Calculated properties

Nb3SiC (Cmcm); r2SCAN; shear modulus 124 GPa; elastic modulus (E) 316 GPa
Ti3AlC2 (P63/mmc); r2SCAN+DMFT at 600 K with a fixed double counting, paramagnetic; paramagnetic DMFT band gap 0.0 eV; DMFT mass enhancement 1.10; largest instantaneous local magnetic moment along one axis from DMFT 1.52 μB; maximum single-axis long-lived local moment of the paramagnetic phase from DMFT 0.00 μB; vs measured: band gap = 0 eV (MAX phase, a metal, no gap)